PBEsol gives MoS2: monolayer MoS2 with 2 Ni and 1 Re added, and 1 Mo and 1 S removed, structure c607e9 an energy relative to the initial configuration of 0.28 eV.